DFT results

a 5-layer stack of BN in Ab Bc Ab Ba Ac stacking (site letters run upward through the stack, cations lowercase and anions uppercase) was studied in DFT (LDA) (remark: not checked against measurements), where its change in average atomic-site electrostatic potential from layer 1 to layer 2 (numbered from the bottom up) equals 157.6 mV, its change in average atomic-site electrostatic potential from layer 2 to layer 3 (numbered from the bottom up) equals -139.4 mV, its change in average atomic-site electrostatic potential from layer 3 to layer 4 (numbered from the bottom up) equals 0.1 mV and its change in average atomic-site electrostatic potential from layer 4 to layer 5 (numbered from the bottom up) equals 129.2 mV. The hexagonal stacking band of 4 layers on (111) in AsB (#216) (both boundaries taken together) was studied in PBEsol on r2SCAN geometries (remark: not checked against measurements), where its planar fault energy equals 85.6 mJ/m². Within RPBE//r2SCAN+rVV10, the reaction Ru(tmm)(CO)3 → Ru(tmm)(CO)2* + CO* (Ru(tmm)(CO)3 = tricarbonyl(trimethylenemethane)ruthenium) on clean (110) surface of molybdenum (1.12 nm² supercell) (remark: r2SCAN+rVV10 missed its lab check on barriers; a lower path may exist) is found to have an apparent barrier (transition state vs. separated reactants) of -2.24 eV. a free-standing (101) film of 6 cation layers cut from rutile (P42/mnm) SnO2 (with 1 × (O replaced by NH) on each face per 27 Å² cell) was studied in r2SCAN+rVV10 (remark: not checked against measurements), where its mean Bader charge of the cations in cation layer 1, counted inward from the surface and averaged over the two faces equals 2.37 e, its mean Bader charge of the cations in cation layer 2, counted inward from the surface and averaged over the two faces equals 2.60 e and its mean Bader charge of the cations in cation layer 3, counted inward from the surface and averaged over the two faces equals 2.60 e. Within rev-vdW-DF2//r2SCAN+rVV10, Et2S adsorbed on α-cristobalite SiO2(101) with 4.9 single silanols per nm² (molecular adsorbate, areal density 0.61 nm⁻²) (remark: the same calculation in r2SCAN+rVV10 missed its lab check) is found to have an E$_{ads}$ (negative for stable adsorption) of -0.71 eV. An O atom (bonded to 2 In and 1 Ga at 1.79 to 2.14 Å) in a-InGaO (In:Ga = 1:2) (no defects, quench #2) was studied in LAK on r2SCAN geometries (remark: such values missed their lab check; a learned potential made the glass), where its electric quadrupole coupling constant C_Q of the O-17 nucleus equals 4.45 MHz. Cl substituting for one Pd atom at a depth of 3.9 Å in Pd(100) was studied in rev-vdW-DF2, where its signed vertical distance of Cl above the clean slab's top atoms equals -3.74 Å, its shift of Cl from its lattice site equals 0.35 Å, its minimum Cl–Pd interatomic distance equals 2.52 Å, its Bader effective charge of Cl equals -0.32 e and its largest shift in a host atom's position equals 0.09 Å. a 2-atom Ir cluster on Rh(111) (lowest form found, unreacted with the surface) was studied in RPBE (remark: the same calculation in r2SCAN+rVV10 missed its lab check), where its cluster binding energy per atom vs. separated adatoms on the surface (positive = bound) equals 0.43 eV, its energy cost of splitting off one atom as an isolated adatom equals 0.86 eV, its formation energy per atom with respect to bulk metal equals 1.65 eV and its energy released per atom on forming the adsorbed cluster from free gas-phase atoms (positive if exothermic) equals 4.87 eV. one Cu atom on free-standing monolayer h-BN with a single N vacancy (where it lands from below) was studied in r2SCAN+rVV10 (remark: this method missed its lab check), where its signed height from the midplane of the layer, positive above equals -1.64 Å. the wet-etch step in which HF in water breaks the Si-C bond of the SiC or SiCO model cluster Si(CH$_2$SiH$_3$)$_2$(OH)-CH$_2$SiH$_3$ (explicit solvation by 3 extra waters, 1 molar etchant, dissociative channel) was studied in ωB97M-V/C-PCM//B3LYP-D4 (remark: this method missed its lab check; the change with temperature is unreliable), where its decadic logarithm of the Eyring–Polanyi rate per bond in s⁻¹ at 80 °C with etchant at 1 mol dm⁻³ equals -11.5. An O atom (bonded to 4 In; 3.30 Å from the defect) at interstitial H (charge +1; as a hydroxyl; nearest metals In at 2.6 Å, In at 2.6 Å, In at 2.7 Å, In at 3.2 Å and In at 3.5 Å) in amorphous indium gallium zinc oxide with an atomic ratio of In:Ga:Zn = 4:1:1 was studied in LAK on r2SCAN geometries (remark: such values missed their lab check; a learned potential made the glass; the structure isn't a minimum in HSE06), where its electric quadrupole coupling constant C_Q of the O-17 nucleus equals -1.45 MHz. Bis(ethylcyclopentadienyl)ruthenium adsorbed on a full inhibitor layer of pyridine (bound by pyridine → pyridine*; 2.5 per nm²), less one molecule per cell, on clean (0001) surface of ruthenium (A = 1.57 nm², P = 10 Pa) was studied in transition-state theory on optB88-vdW//r2SCAN+rVV10 (remark: not checked against measurements; with estimated vibrations), where its lg θ$_{eq}$ for molecular adsorption at 250 °C, with no reactions considered equals -2.2. Within transition-state theory on r2SCAN+rVV10, the reaction Ge-H* + SiH2Cl2 → Ge-Cl* + SiH3Cl on hydrogen-passivated Si$_{0.5}$Ge$_{0.5}$(100)-(2×1) surface with a single H on every dimer atom (A = 1.22 nm², P = 10 Pa) (remark: this method missed its lab check on sticking probabilities; one random arrangement of the alloy) is found to have a log10 of the net rate per site in s⁻¹ at 150 °C, ignoring competing reactions of -12.9, a log10 of the net rate per site in s⁻¹ at 250 °C, ignoring competing reactions of -10.3, a log10 of the net rate per site in s⁻¹ at 350 °C, ignoring competing reactions of -8.5 and a log10 of the net rate per site in s⁻¹ at 450 °C, ignoring competing reactions of -7.2. Within DFT-PBEsol, O segregated at the Σ5 (210)[001] symmetric tilt grain boundary in fcc Cu (A = 0.86 nm² per solute) (remark: the same calculation in r2SCAN missed its lab check) is found to have a segregation energy at the most stable site, relative to an interstitial site in bulk Cu (negative = favorable segregation) of -1.17 eV. polar orthorhombic (Pca21) ZrO$_2$ with Ge on 6.25% of the cation sites (-2% biaxially strained (001) film, disorder represented by a single Zr$_{30}$Ge$_2$O$_{64}$ SQS, concerted polarization flip along the tetragonal pathway) was studied in DFT (r2SCAN) (remark: not checked against measurements), where its switching barrier E$_b$ equals 26.2 meV per formula unit, its energy difference between the reversed and initial states at fixed dopant positions equals 10.6 meV per formula unit and its ferroelectric polarization P$_s$ along c, half of the total reversal 2P_s equals 49.4 μC cm⁻². wurtzite GaN with 25% Sc on the cation sublattice ((0001) film, in-plane biaxial strain -1%, a single quasi-random Ga$_{36}$Sc$_{12}$N$_{48}$ configuration) was studied in DFT (r2SCAN) (remark: not checked against measurements), where its lattice parameter a equals 3.240 Å and its lattice constant c equals 5.251 Å. An In atom (bonded to 6 O; 3.89 Å from the defect) at interstitial H (charge -1; as H on metal; nearest metals Zn at 1.6 Å, Ga at 1.8 Å, In at 3.1 Å, Ga at 3.2 Å and Ga at 3.2 Å) in amorphous In-Ga-Zn oxide (In:Ga:Zn = 1:2:1) was studied in DFT (r2SCAN) (remark: such values missed their lab check, which had only other elements; a learned potential made the glass; usually not the lowest form at this charge; the sign means little, as η is near 1), where its ¹¹⁵In quadrupole coupling C_Q (eQV_zz/h) equals 176 MHz and its η$_Q$ equals 0.97. Within rev-vdW-DF2//PBE0-D3(BJ), the gas-phase reaction SiI3OCH3 → SiHI3 + HCHO (remark: the same calculation in ωB97M-V missed its lab check on main-group barriers) is found to have a ΔH‡(298 K), single step of 290.4 kJ/mol. An O atom (bonded to 1 In, 1 Ga and 1 Zn at 1.85 to 2.11 Å) in low-density a-InGaZnO$_4$ (ρ = 4.75 g/cm³) (no defects, quench #4) was studied in LAK on r2SCAN geometries (remark: such values missed their lab check; a learned potential made the glass), where its electric quadrupole coupling constant C_Q of the O-17 nucleus equals 2.82 MHz. Within r2SCAN ΔSCF on r2SCAN+rVV10 geometries, a C atom (bonded to 3 H and C; one of 2 alike) of intact adsorbed acetylacetone (enol) on bare monoclinic HfO2(-111) (coverage 0.76 per nm²) (remark: not checked against measurements; at best metastable, as a reacted form is lower) is found to have a C 1s chemical shift ΔE$_b$ against C with 3 H and one C as neighbours (the heavy one at 1.49 Å) in acetylacetone vapour of -1.21 eV, an initial-state part of the C 1s shift (relative to C bonded to 3 H and C in gaseous Hacac, 1.49 Å from its heavy neighbour) of 0.10 eV and a final-state (screening) part of the C 1s shift (relative to C bonded to 3 H and C in gaseous Hacac, 1.49 Å from its heavy neighbour) of -1.31 eV. Within r2SCAN with HSE06 band edges, interstitial Ru in wurtzite AlN (P63mc) (in the growth that favours it most, with chemical potentials relative to the elements of 0 eV for Ru) (remark: a lower state may be missing; not checked against measurements) is found to have a ΔE$_f$(q = +1) with the Fermi energy at the VBM of 5.76 eV, a ΔE$_f$(q = 0) with the Fermi energy at the VBM of 9.54 eV, a ΔE$_f$(q = -1) with the Fermi energy at the VBM of 13.78 eV and a ΔE$_f$(q = -3) with the Fermi energy at the VBM of 25.29 eV. Within PBEsol + defect scattering theory, AlRe$_2$ (#139) (remark: not checked against measurements) is found to have a dilute-limit residual resistivity increase per at.% of excess Re, off-stoichiometry accommodated by Re antisites on the Al sublattice of 21.0 uOhm cm and a dilute-limit residual resistivity increase per at.% of excess Al, off-stoichiometry accommodated by Al antisites on the Re sublattice of 35.2 uOhm cm. A C atom (bonded to H, C and N; 2.2 Å above the adsorbate-free surface's top heavy atom) of intact adsorbed imidazole on amorphous Al2O3 with 7.2 OH per nm² (coverage 0.90 per nm²) was studied in r2SCAN on r2SCAN+rVV10 geometries (remark: one small patch, and a learned potential made the glass; the surface is metastable, as it has a lower form), where its atoms-in-molecules (AIM) charge on C in the ground state equals 0.36 e, its final-state Bader charge of C, including the core-hole charge equals -0.76 e and its Bader electron gain ΔN of the adsorbate in response to core ionization (overestimates the transferred charge) equals 0.08. the gas-phase dissociative ionization e⁻ + GaMe2(NMe3) → GaMe(NMe3) + CH3⁺ + 2 e⁻ was studied in B2GP-PLYP-D3(BJ)//ωB97X-D3(BJ) (remark: not checked against measurements), where its reaction threshold energy from thermochemistry at 0 K equals 11.43 eV. Within r2SCAN-D4//ωB97X-D3(BJ), gaseous AlH3(CO) (name: carbonyltrihydridoaluminium) (remark: not checked against measurements) is found to have a vertical ionisation energy (VIE) of 10.51 eV, an IP_ad (cation is a complex of weakly interacting fragments) of 8.82 eV, an adiabatic EA of 0.91 eV and a VDE (anion) of 1.73 eV. [TiOF(OH)$_3$]²⁻ + HF ⇌ [TiOF$_2$(OH)$_2$]²⁻ + H$_2$O in water was studied in ωB97M-V/C-PCM//B3LYP-D4 with no outer waters (remark: not checked against measurements, and ωB97M-V/SMD's mean absolute error on binding constants is 8.1 log units), where its logarithmic equilibrium constant log K at 25 °C equals 13.1. Within DFT (r2SCAN), S bound to the Ti vacancy in Si$_2$Ti (#70) (4 Ti and 6 Si around S, one Si hop giving V_Si + Si_Ti, vacancy E$_f$ included, S uptake from H$_2$S with H$_2$ evolution, removed Ti relative to its elemental phase) (remark: not checked against measurements) is found to have a dissolution energy neglecting zero-point vibrations of 4.42 eV and a solution energy E$_{sol}$ including zero-point energy of 4.32 eV. A surface N atom (bonded to 5 Ti, and to Al of the adsorbate; 0.1 Å above the adsorbate-free surface's top heavy atom) beside intact adsorbed AlMe3 on bare TiN(100) surface (coverage = 0.86/nm2) was studied in PBEsol ΔSCF on r2SCAN+rVV10 geometries (remark: its lab check passed, but had no case like this), where its Fermi-referenced N 1s XPS binding energy calibrated to a single measured peak equals 397.33 eV and its N 1s chemical shift referenced to the substrate's own N 1s line equals -0.10 eV. Within ωB97M-V//ωB97X-D3(BJ), vapor-phase H$_2$NCH$_2$CH$_2$NH$_2$ splitting into two neutral CH$_2$NH$_2$ species (parent molecule: ethylenediamine) (remark: not checked against measurements) is found to have a bond dissociation energy (BDE) at 0 K of 3.15 eV. the reaction HI* + O* → OH* + I* on Si-terminated hexagonal MoSi2(10-11) was studied in harmonic transition-state theory on rev-vdW-DF2 (remark: this method missed its lab check on barriers), where its log10 of the forward rate constant in site⁻¹ s⁻¹ at 200 °C and unit coverages equals 11.5, its log10 of the forward rate constant in site⁻¹ s⁻¹ at 300 °C and unit coverages equals 11.6 and its log10 of the forward rate constant in site⁻¹ s⁻¹ at 400 °C and unit coverages equals 11.7. the gas-phase dissociative ionization e⁻ + NiF(dmamp) → NiF⁺ + dmamp + 2 e⁻ (dmamp: 1-dimethylamino-2-methyl-2-propoxo) was studied in PBE0-D3(BJ)//ωB97X-D3(BJ) (remark: not checked against measurements), where its reaction threshold energy from thermochemistry at 0 K equals 13.64 eV. wurtzite GaN with 2.08% Li and 4.17% Zr on the cation sublattice (fully relaxed Ga$_{45}$Zr$_2$LiN$_{48}$ supercell, one special quasi-random structure) was studied in r2SCAN+rVV10 (remark: this method missed its lab check), where its optical dielectric constant normal to the c-axis equals 5.52 and its ε$_{zz}$^∞ (z ∥ c) equals 5.69.